Calculated properties

Ru2CaBaO8 (R-3) / r2SCAN / ΔEf: -1.74 eV per atom
NbTa6 (R-3) / r2SCAN / size of the Nb NMR quadrupolar coupling CQ: 11.7 MHz / frequency of the uppermost Nb NQR line: 1.94 MHz